First-principles data

The (100) facet of Ta2AsP (space group #44) (5.0 Å thick film) was studied in PET-MAD-S 1.6 (machine-learned potential), where its γ_surf equals 2.61 J m-2.
Within PET-OMat-S (machine-learned potential), the (100) surface of Hg2In (space group I4/mmm) (5.5 Å film) is found to have a γ_surf of 0.30 J m-2.
Experimentally, the (110) surface of GaAs (F-43m) has a surface energy of 0.86 J/m² (zinc-blende, (110) face). Within rev-vdW-DF2, the (110) facet of zinc-blende gallium monoarsenide (4.0 Å thick film) (remark: doubtful: it includes the strain energy of another functional's geometry) is found to have a γ_surf of 0.61 J m-2.
The (11-20) facet of TlPb (space group #166) (5.1 Å thick film) was studied in AM05 (remark: doubtful: it includes the strain energy of another functional's geometry), where its γ_surf equals 0.36 J m-2.
The (100) surface of LaIrGe3 (space group I4mm) (4.5 Å film) was studied in PET-OMat-S (machine-learned potential), where its γ_surf equals 0.93 J m-2.
Within LDA, the (001) surface of W2MoSi6 (space group C222) (19.8 Å film) (remark: doubtful: it includes the strain energy of another functional's geometry) is found to have a γ_surf of 2.31 J m-2.
Within PBE, the (110) facet of rock-salt silver monochloride (space group #225) (11.9 Å thick film) is found to have a γ_surf of 0.26 J m-2.
Within PBE, the (11-20) facet of GaAlNAs (space group #160) (5.3 Å thick film) is found to have a γ_surf of 0.37 J m-2.
The (101) surface of SrCo2As2 (space group I4/mmm) (7.4 Å film) was studied in PET-OMat-S (machine-learned potential), where its γ_surf equals 0.81 J m-2.
Within LDA, the (111) facet of L12 Ni3Pd (8.4 Å thick film) (remark: doubtful: it includes the strain energy of another functional's geometry) is found to have a γ_surf of 2.20 J m-2.
The (110) facet of B3 aluminium arsenide (10.1 Å thick film) was studied in PW91, where its γ_surf equals 0.73 J m-2.
The (001) surface of Ta2NbGe6 (space group C222) (20.4 Å film) was studied in SevenNet-0 (machine-learned potential), where its γ_surf equals 1.10 J m-2.